With r2SCAN meta-GGA, we obtain for the (110) facet of Pt₇In in Fm-3m, #225 a surface energy γ of 1.69 J/m2. Calculations on the (11-23) facet of LiSc₃Rh₄ in R-3m, #166 with r2SCAN meta-GGA yield a surface energy γ of 1.89 J/m2. With r2SCAN+rVV10, we obtain for the (100) surface of Cu2HgSnTeSe3 in Cm a surface energy γ of 0.47 J/m2. Calculations on the (102) facet of Mn₆RhPt in P4/mmm, #123 with r2SCAN meta-GGA yield a surface energy γ of 1.94 J/m2. Calculations on the (011) facet of CuV₂O₆ in P-1, #2 with r2SCAN+U yield a surface energy γ of 0.52 J/m2. Calculations on the (0001) facet of Ba₈V₇O₂₂ in R-3m, #166 with r2SCAN meta-GGA yield a surface energy γ of 0.55 J/m2. With r2SCAN meta-GGA, we obtain for the (010) facet of O-phase Ti₂NbAl a surface energy γ of 2.19 J/m2. Calculations on the (211) surface of CaNdB12 in Fm-3m with r2SCAN meta-GGA yield a surface energy γ of 2.28 J/m2. Calculations on the (11-2) facet of Na₆Ge₂S₇ in C2/c, #15 with r2SCAN meta-GGA (remark: perhaps lowered by a distortion) yield a surface energy γ of 0.36 J/m2. Calculations on the (101) surface of AgCuHgGeS4 in I-4 with r2SCAN meta-GGA yield a surface energy γ of 0.38 J/m2. With r2SCAN meta-GGA, we obtain for the (111) facet of LuCd₄O(BO₃)₃ in Cm, #8 a surface energy γ of 0.85 J/m2. Calculations on the (10-14) facet of Tb₂PtAl₆Si₄ in R-3m, #166 with r2SCAN meta-GGA yield a surface energy γ of 1.18 J/m2. Calculations on the (100) facet of YNiC₂ in Amm2, #38 (spin-paired calculation) with r2SCAN meta-GGA yield a surface energy γ of 1.89 J/m2. Calculations on the (11-4) facet of MgGaF₅ in P-1, #2 with r2SCAN meta-GGA (remark: perhaps lowered by a distortion) yield a surface energy γ of 0.47 J/m2. Calculations on the (211) facet of Cs₅Te₃ in I4/m, #87 with r2SCAN meta-GGA (remark: perhaps lowered by a distortion) yield a surface energy γ of 0.16 J/m2. Calculations on the (101) facet of Ni₃O(OH)₄ in Pnma, #62 with r2SCAN meta-GGA yield a surface energy γ of 0.24 J/m2.